Simulation summary

Crystal  Case  Method  Remark  Electron spin dipole-dipole part of the fine-structure parameter D [MHz]  Magnitude of the spin-spin contribution to the fine-structure parameter E [MHz]
beta-SiC  complex formed by a Si vacancy and a C vacancy (V_Si–V_C), 3C polytype, charge +1, spin 3/2, about C3v symmetry  r2SCAN on HSE06 geometries  such values missed their lab check; a state with opposed spins is lower; not HSE06's ground state; not corrected for spin contamination  1520  0.00
c-Si  complex formed by an interstitial C atom and a C substitutional (C_i–C_Si), charge 0, spin 1, about D2d symmetry  DD-PBE0 on HSE06 geometries  such values missed their lab check; not corrected for spin contamination  -383  0.00